Calculated properties

Within r2SCAN, Au₃BiSr₂ in Fmmm is found to have a resistivity–mean free path product along the worst axis of 599 ×10⁻¹⁶ Ω m².

Within r2SCAN, Au₇Ga in Fm3̄m is found to have an interband ε2 at 0.5 eV of 109, an interband ε2 at 0.75 eV of 64, an interband ε2 at 1 eV of 25, an interband ε2 at 1.25 eV of 14, an interband ε2 at 1.5 eV of 12 and an interband ε2 at 2 eV of 10.